First-principles data

Task: estimate the r²SCAN+U+rVV10 result for gallium vanadium chloride (GaVCl3) (#63).
Answer: E_form -1.2 eV atom⁻¹

Task: estimate the r2SCAN result for intermetallic HfNiBe (#63).
Answer: E_form -0.4 eV atom⁻¹